First-principles data

* Ca₂GeF₈ (No. 12): DFT-PBEsol calculated band gap 5.36 eV
* LaAuSe₂ (No. 7): DFT-PBEsol average electron effective mass 0.58 mₑ
* NiWAs2 (P63/mmc): PBEsol+DMFT largest screened d-shell local moment in the paramagnetic phase 0.033 μ_B, max. instantaneous d moment 0.990 μ_B, quasi-particle mass in units of the bare band mass 1.116
* Cs₂AuIrCl₆ (No. 225): hybrid DFT (HSE06) calculated min. direct gap 1.435 eV
* HfSSe (No. 6): r2SCAN+rVV10 cell volume per atom 23.8 Å3/atom
* Sc₂GeO₅ (No. 15), +2% axial strain along [010] at fixed cross-section: r2SCAN+rVV10 (remark: doubtful) directionally averaged hole effective mass (harmonic mean) 2.795 mₑ
* Ba₂MnNiAs₂N (No. 1), UUD spin structure: DFT (r2SCAN) density of states N(E) averaged over approximately E_F ± 0.4 eV 0.371 states/eV per atom, spin polarisation of the electronic states near the Fermi level 24.06 %, largest local magnetic moment (spin contribution) 2.714 μ_B
* RuBi₂ (No. 225): DFT-PBEsol density of states N(E) averaged over approximately E_F ± 0.2 eV 0.692 states/eV per atom, mean Fermi speed 5.610 10⁵ m/s, total energy with respect to the C2/m structure 96.42 meV atom⁻¹
* C₂₀H₁₆ (No. 2), under an applied pressure of 4.5 GPa: HISS (remark: doubtful) average electron effective mass 2.82 mₑ
* Cd₆Cu (No. 148): DFT (r2SCAN) incompressibility 53 GPa
* ordered Sr₀.₅Ca₀.₅Ti₂O₅ (No. 1), (100) plane strained biaxially by -3%, remaining dimensions unchanged: DFT (r2SCAN) (remark: doubtful) directionally averaged hole effective mass (harmonic mean) 1.265 mₑ
* W₂Ru₇Co (No. 156): DFT (r2SCAN) D_calc 13.67 g/cm³, average distance from each atom to its closest neighbor 2.633 Å, unit-cell parameter a 2.721 Å, lattice constant c 21.49 Å, ⟨d⟩ from the W site to its 12 NNs 2.716 Å
* Lu2Pt2O7 (Fd-3m), -1.2% biaxial strain in the (111) plane: hybrid DFT (HSE06) calculated min. direct gap 3.809 eV, median optical excitation energy 7.824 eV
* Ta₂MnCuPt₁₂ (No. 139), ε_biax = +1% in the (001) plane: DFT-PBEsol strain along the (001) plane normal -1.200 %
* TiWS2Se2 (P-3m1): SCAN+rVV10 formation energy per atom -0.91 eV per atom
* C4H12Br4CuN2 (C2/c), at 6 GPa: r2SCAN+D3(BJ) total magnetic moment per atom 0.04 μB/atom
* HoPo (I4/mmm), +3% biaxial strain in the (001) plane: PBEsol+SOC total magnetic moment per atom 0.00 μB/atom
* YRh₂Zn₃ (No. 191): PBEsol+DMFT largest screened d-shell local moment in the paramagnetic phase 0.045 μ_B, max. instantaneous d moment 1.066 μ_B, quasi-particle mass in units of the bare band mass 1.054
* BaSnS₃ (No. 63): PET-MAD-S 1.6 (machine-learned potential) formation energy per atom -1.29 eV per atom
* KPH (No. 1): DFT-PBEsol cell volume per atom 23.9 Å3/atom
* CaMg5Se6 (C2/m), +1.6% biaxial strain in the (100) plane, other dimensions held: DFT (r2SCAN) calculated band gap 2.66 eV
* BaTiO₃ (barium metatitanate) (No. 87): hybrid DFT (HSE06) calculated band gap 3.93 eV [measured: BaTiO3 (P4mm): band gap 3.3 eV (n-type)]
* C₄H₉PO₄S (No. 7): rVV10 (remark: doubtful: the cell isn't fully relaxed) calculated band gap 3.71 eV
* C₆H₃F₃ (No. 15), under an applied pressure of 6 GPa: r2SCAN+D3(BJ) longest center-to-vertex distance in the H coordination polyhedron 1.074 Å, volume strain ε_V -21.56 %